First-principles data

- initially bare Si0.5Ge0.5(100), with buckled dimers (p(2×2)), after adsorbing 6.5 Cl per nm², removal of one surface atom as GeCl4(g), 1.23 nm² cell: RPBE//r2SCAN+rVV10 (remark: not checked against measurements; an upper bound; one random arrangement of the alloy) minimum removal energy over the sites sampled, any ligands coming from the surface 5.11 eV
- 4H-SiC, P_Si–B_C, 4H polytype, charge 0, C3v symmetry, atom: the defect's B, with 1 P and 3 Si as neighbours: RPBE at r2SCAN's lattice Einstein wavenumber ν̃_E in the stiffest direction with the remaining atoms held fixed 814 cm⁻¹
- aqueous Si–Si hydrolysis of the silicon model cluster SiH2(SiH3)–SiH3, no explicit water beyond the model, etchant concentration 1 mol·L⁻¹, direct mechanism, no adduct formed: ωB97M-V/C-PCM//B3LYP-D4 (remark: this method missed its lab check) effective activation Gibbs energy at 25 °C (maximum rise above the lowest preceding minimum, reactants included) 179.3 kJ mol⁻¹, log10 of the Eyring rate constant per bond (s⁻¹) in pure water at 25 °C -18.6
- reaction Cu(acac)2(g) + 2/7 (CH3)3CNH2(g) → Cu(s) + 2 CH3CHO(g) + 16/7 CH3CCH(g) + 2/7 CO(g) + 2/7 NO(g) + 5/7 O2(g), acac: acetylacetonate: rev-vdW-DF2 (remark: this method missed its lab check, putting depositions too far uphill) E_elec(products) − E_elec(reactants) 8.99 eV, free energy change of the reaction at 200 °C, 1 bar of each gas 5.04 eV, free energy change of the reaction at 300 °C, 1 bar of each gas 4.32 eV, free energy change of the reaction at 400 °C, 1 bar of each gas 3.59 eV
- hydroxyl-terminated α-Al2O3(0001) at a bridging OH coverage of 15.3 nm⁻², C atom (in a molecule with no bond to the surface; bonded to 3 H and Hf) of intact adsorbed Hf(MeCp)2Me(OMe), coverage = 0.73/nm2: r2SCAN on r2SCAN+rVV10 geometries ground-state QTAIM charge of C -0.42 e, Q_Bader of C (final state, incl. core-hole charge) -1.20 e, Bader electron gain ΔN of the adsorbate in response to core ionization (overestimates the transferred charge) 0.06
- lone Cl ad-atom on W(100): transition-state theory on PBEsol with r2SCAN+rVV10's prefactor (remark: the same calculation in r2SCAN+rVV10 missed its lab check on barriers) per-path rate constant for hopping in the lowest-barrier direction at 25 °C 9.1e+06 s⁻¹, per-path rate constant for hopping in the lowest-barrier direction at 100 °C 1.3e+08 s⁻¹, per-path rate constant for hopping in the lowest-barrier direction at 250 °C 2.8e+09 s⁻¹, per-path rate constant for hopping in the lowest-barrier direction at 400 °C 1.5e+10 s⁻¹
- aqueous half-reaction [Ce(C2H6O7P2)(H2O)7]²⁺ + e⁻ ⇌ [Ce(C2H6O7P2)(H2O)6]⁺ + H2O, ligand, in any protonation state: 1-hydroxyethane-1,1-diphosphonate: PBE0-D3(BJ)/SMD//B3LYP-D4 with 12 explicit outer waters (remark: the method's mean absolute error on like measurements is 0.19 V) standard reduction potential vs. SHE 2.05 V
- aqueous cleavage of the Si-Si bond of Si(OH)-Si at a corner of a ten-atom cage cut from silicon and capped with H, as on a (111) face (a cluster model of silicon) by HF with H3O⁺, associative mechanism, 3 additional explicit waters, preformed etchant complex at 1 mol/L: ωB97M-V/C-PCM//B3LYP-D4 (remark: this method missed its lab check; the change with temperature is unreliable; a lower path may exist) log₁₀(k_TST/s⁻¹) per bond (80 °C, [preassociated etchant] = 1 M) -7.5
- Rh (Fm-3m, No. 225), Zr randomly substituted for Rh, defect-to-lattice-site ratio 5.8:100: DFT-PBEsol mass density 12.3 g/cm³, volume dilatation referred to a perfect lattice of as many sites (uncertain by no less than 0.5 percentage points) 2.6 %
- amorphous ternary oxide containing gallium and zinc in a mole ratio of 2 to 1, O atom (bonded to 3 Ga at 1.89 to 2.08 Å), pristine, quenched model 7: HSE06 on r2SCAN geometries (remark: such values missed their lab check; a learned potential made the glass) oxygen-17 quadrupolar coupling C_Q 5.54 MHz
- aqueous cleavage of the Si-Si bond of SiH2-SiH2 in the ring SiH2(SiH2)5 (a cluster model of amorphous silicon) by HF, with 3 extra explicit water molecules and 1 M etchant, via an associative route: PBE0-D3(BJ)/SMD//B3LYP-D4 (remark: this method missed its lab check) free energy of the pre-reaction complex with respect to the isolated reactants at 25 °C 25.3 kJ mol⁻¹, Gibbs free energy of the intermediate (adduct) relative to the separated reactants at 25 °C 78.7 kJ mol⁻¹, ΔG(TS2) vs. separated reactants (Si-Si breaks, H transfer, 25 °C) 106.2 kJ mol⁻¹, Gibbs free energy of the product complex relative to the separated reactants at 25 °C -16.4 kJ mol⁻¹
- NH3 on Ru/Si-terminated CsCl-type RuSi(110) precovered with 6.2 N atoms per square nanometre, A = 0.97 nm²: rev-vdW-DF2 (remark: this method missed its lab check on clean surfaces; the surface itself rearranges) adsorption energy (negative values indicate binding) -1.36 eV, shift in adsorption energy vs. the clean surface (positive if weaker) -0.36 eV
- single Sr atom on suspended single-layer 1T-TiS2 with one V_S in the top face: RPBE on r2SCAN+rVV10 geometries (remark: the same calculation in r2SCAN+rVV10 missed its lab check) adsorption energy at the most stable site, relative to the isolated atom (positive = bound) 3.77 eV, ETS − E_free atom for penetration through the sheet -0.60 eV, relative energy of the deepest site (zero: adatom on pristine sheet) 0.27 eV, saddle-point energy for permeation through the sheet, relative to an adatom on the pristine sheet 3.43 eV
- bare θ-TaN(0001), ending in Ta, ordered monolayer of the thiol C10H5F17S (R-SH → RS* + ½ H2, R = 1H,1H,2H,2H-perfluorodecyl), Γ = 3.84 molecules nm⁻², 2/cell: rev-vdW-DF2 number of gauche defects in the tails 1 per cell, number of adsorbate–surface bonds averaged over the molecules 3 per molecule, average S–Ta bond length (molecule–surface) 2.54 Å
- amorphous indium gallium zinc oxide with an atomic ratio of In:Ga:Zn = 5:1:6, O atom (bonded to 2 In and 2 Zn; 2.97 Å from the defect) at an O vacancy holding one H (charge -1; as H on metal; the missing O was bonded to 4 Zn; nearest metals Zn at 1.8 Å, Zn at 1.9 Å, Zn at 2.1 Å, Zn at 2.1 Å and Ga at 3.5 Å): DFT (r2SCAN) (remark: such values missed their lab check; a learned potential made the glass; it may ionize in a larger cell; metals trap two of the electrons, and in HSE06 such forms are almost never as stable as charge +1) oxygen-17 quadrupolar coupling C_Q -1.61 MHz, EFG asymmetry parameter η 0.64
- amorphous ternary oxide containing indium and zinc in a mole ratio of 1 to 1, Zn atom (bonded to 4 O at 1.96 to 2.08 Å), pristine, quenched model 5: HSE06 on r2SCAN geometries (remark: such values missed their lab check; a learned potential made the glass) ⁶⁷Zn quadrupolar coupling constant C_Q -16.2 MHz
- amorphous ternary oxide containing indium and zinc in a mole ratio of 1 to 2, In atom (bonded to 3 O and 2 H; to 5 O without the defect; 1.82 Å from the defect) at an O vacancy with two H 4.3 Å away (charge 0; as two H on metals; the missing O was bonded to 4 In; the metals nearest to the vacant site are In at 2.2 Å, In at 2.7 Å, In at 2.7 Å, In at 2.9 Å and Zn at 3.0 Å): HSE06 on r2SCAN geometries (remark: such values missed their lab check, which had only other elements; a learned potential made the glass; includes a lasting rearrangement of the glass) ¹¹⁵In quadrupole coupling C_Q (eQV_zz/h) -221 MHz
- amorphous indium gallium zinc oxide with an atomic ratio of In:Ga:Zn = 2:1:3, O atom (bonded to 3 In and 1 Zn; 1.81 Å from the defect) at interstitial H (charge -1; as a hydroxyl; nearest metals Zn at 2.3 Å, Zn at 2.4 Å, Zn at 2.5 Å, Zn at 2.6 Å and In at 2.8 Å): HSE06 on r2SCAN geometries (remark: such values missed their lab check; a learned potential made the glass; metals trap two of the electrons, and in HSE06 such forms are almost never as stable as charge +1; includes a lasting rearrangement of the glass; the sign means little, as η is near 1) oxygen-17 quadrupolar coupling C_Q -1.84 MHz
- gaseous B(CH2SiMe3)Cl2, name: dichloro(trimethylsilylmethyl)borane: binary-encounter-Bethe (BEB) theory on G0W0 levels//ωB97X-D3(BJ) (remark: not checked against measurements) position of the maximum in the electron ionisation cross-section 69 eV
- the reaction Ru(CH2CHCH2)2(cod)(g) + 4 chd(g) → Ru(s) + 4 cyclo[CH2CH2CH2CH2CHCH](g) + 7/3 C6H6(g), chd: 1,3-cyclohexadiene, cod: 1,5-cyclooctadiene: ωB97M-V with measured sublimation enthalpies (remark: this method missed its lab check) reaction enthalpy at 298 K -5.58 eV
- IrO2 (P4_2/mnm, No. 136), sulfur diffusing interstitially, in its stable configuration S displaces O and occupies its site, along [001], where diffusion is fastest, H2S and H2 partial pressures of 1 bar each, dilute limit assumed, compound formation neglected: RPBE + harmonic transition-state theory on rescaled r2SCAN geometries and vibrations (remark: not checked against measurements) log₁₀ of the permeability Φ (atoms m⁻¹ s⁻¹) at 100 °C -61.7, log₁₀ of the permeability Φ (atoms m⁻¹ s⁻¹) at 400 °C -25.5, log₁₀ of the permeability Φ (atoms m⁻¹ s⁻¹) at 800 °C -8.5
- baddeleyite-type HfO2, V_O–C_O, on O bonded to 4 Hf at 2.20 Å on average and O bonded to 3 Hf at 2.08 Å on average, magnetization 1 μB per cell at charge -1 and 0 μB per cell at charge -2, not the lowest-energy form at charge -2: r2SCAN + one-dimensional multiphonon theory with HSE06 coupling (remark: such values missed their lab check badly, and real capture can be far faster) direct non-radiative multiphonon capture cross-section for electrons at 300 K, defect initially in charge state -1 5.3e-19 cm²
- MoP(PF3)4 adsorbed on the Mo/N-terminated (001) surface of β-Mo2N: rev-vdW-DF2 (remark: a pose with a barely broken bond is lower; some starts fell apart, so it may be short-lived) shortest Mo-N distance (adsorbate Mo, surface N) 2.36 Å, shortest bond from adsorbate Mo to surface Mo 2.95 Å, shortest F-Mo distance (adsorbate F, surface Mo) 2.40 Å, shortest P-Mo distance (adsorbate P, surface Mo) 2.49 Å, longest Mo-P bond length in the adsorbate 2.72 Å, longest F-P bond length in the adsorbate 1.67 Å
- anatase TiO2 (I4_1/amd, No. 141), point defect Mg_Ti, net magnetization 1 μB (q = +1), 0 μB (q = 0): DD-r2SCAN (remark: the same atoms are lower as another defect; the host also self-traps holes; from an extrapolated curve; such barriers missed their lab check, and real ones can be far lower) classical barrier to hole trapping by the defect in charge state 0, from configuration-coordinate curves 0.02 eV, Marcus barrier for hole capture in charge state 0 0.03 eV